{"formula": "double perovskite Sr2CrNbO6", "case": "ferromagnetic", "xc": "r2SCAN+SOC", "magnetization M [μB/atom]": 0.30}
{"formula": "PtPdGeSi", "sg": "P4mm", "xc": "LDA", "lowest zone-center optical phonon frequency (negative if imaginary) [cm⁻¹]": 108.1}